formula	space group	case	method	magnetic moment of Si at the transition state [μB]	defect relaxation volume in the saddle-point configuration [Å³]	closest Si-Cu contact in the saddle-point configuration [angstrom]	closest Si-Al contact in the saddle-point configuration [angstrom]
tetragonal Al₂Cu	I4/mcm	vacancy-assisted Si migration, occupying the Al lattice site, associated with a missing Al atom	r²SCAN	0.0	2.6	2.40	2.61